DFT (r2SCAN) gives an O vacancy with added 2 H near the interface of amorphous HfO2 on amorphous SiO2 (5.5 Å into the amorphous SiO2 from interface 1) (remark: one site in one model; one charge is only metastable; the same calculation in HSE06 missed its lab check) a (+1/0) charge transition level above the VBM of amorphous HfO2 of -0.21 eV.